Computed values

r²SCAN predicts that interstitial H near SiO2 on the (0001) and (000-1) faces of 4H-SiC (depth 3.1 Å in the amorphous SiO2 from interface 2 with the C-face (000-1) 4H-SiC, bonds to 1 O when charged +1, to 1 O when charged -1) (remark: one site in one model; one charge is only metastable; its rebonding leaves an atom further out short of a bond; the H stays a proton, with its electrons on the stack's own atoms; the same calculation in HSE06 missed its lab check) has a position of the +1/0 charge transition level relative to the valence-band maximum of 4H-SiC of -0.10 eV.